DFT results

Q: What does r²SCAN give for the point defect V_Pd (q = 0) in ScHfPd2 (Fm-3m, No. 225)?
A: The change in net magnetic moment per vacancy is 0.00 Bohr magnetons.

Task: estimate the r²SCAN result for a neutral S vacancy in Cu6GeMoS8 (F-43m).
Answer: change in net magnetic moment per vacancy 0.00 Bohr magnetons

Q: What does r²SCAN give for the point defect V_Fe (q = 0) in L12 FePd3?
A: The change in net magnetic moment per vacancy is -3.64 Bohr magnetons.

Q: What does HSE give for the point defect V_O (q = 0) in Sr2AlNbO6 (Fm-3m, No. 225)?
A: The change in net magnetic moment per vacancy is 0.00 Bohr magnetons.